Simulation summary

Compound, Space group, System, Method, Remark, Result
antipolar orthorhombic (Pbca) ZrO2, -, "clamped to the polar phase's (111) plane at +1% biaxial strain, in its own lowest orientation", DFT-PBEsol, not checked against measurements, smallest pseudocubic lattice constant 5.053 angstrom; middle pseudocubic lattice parameter 5.089 angstrom; longest pseudocubic lattice parameter 5.273 angstrom
isolated Ru adatom on Mo(110) whose top layer contains Co at a fraction of 1/4, -, -, r²SCAN+rVV10, this method missed its lab check on metal adatoms; the added element's arrangement is assumed, adsorption energy relative to the free atom (negative = bound) -6.119 eV
InGaZnO4 in the amorphous state, -, "Ga atom (bonded to 4 O; 3.52 Å from the defect) at an O vacancy (charge 0; the missing O was bonded to 1 Ga and 2 Zn; nearest metals Zn at 1.8 Å, Zn at 2.4 Å, Ga at 3.5 Å, Zn at 3.6 Å and Zn at 3.6 Å)", HSE06 on r²SCAN geometries, such values missed their lab check; a learned potential made the glass; it may ionize in a larger cell; includes a lasting rearrangement of the glass, gallium-71 quadrupolar coupling C_Q 8.7 MHz
tetragonal Mo2B, "I4/mcm, #140", -, optB88-vdW//rev-vdW-DF2, not checked against measurements, formation enthalpy at 298 K including harmonic vibrational contributions -0.293 eV atom⁻¹